DFT results

According to r2SCAN+rVV10, Fm3̄m Yb(110)/Fm3̄m BaO(100), lattice match 2 has a shortest distance across of 2.15 Å and an interface dipole of 2.03 eV.

At the r2SCAN+rVV10 level, Pnma Ru₂Si(001)/Cmc2₁ HfGeTe₄(010) shows a shortest distance across of 2.49 Å and an interface dipole of 0.386 eV.

At the r2SCAN+rVV10 level, P6₃/mmc La(0001)/P2₁/c La₂SiO₅(101̄) shows a shortest distance across of 2.42 Å and an interface dipole of 1.20 eV.

At the r2SCAN+rVV10 level, I4/mcm Nb₅Si₃(110)/P4₂/nmc ZrO₂(100), lattice match 2 shows a shortest distance across of 2.13 Å and an interface dipole of 1.15 eV.